DFT results

formula	space group	theory	mean plasma frequency [eV]
AlIr2Lu2	Immm, no. 71	PBEsol, from the Fermi surface	3.82
Au3Zn (R2)	-	r2SCAN+rVV10, from the Fermi surface	4.79
NiS	P4/nmm, no. 129	r2SCAN+rVV10, from the Fermi surface	4.90
CaGe2Pt	Cmcm, no. 63	r2SCAN+rVV10, from the Fermi surface	3.79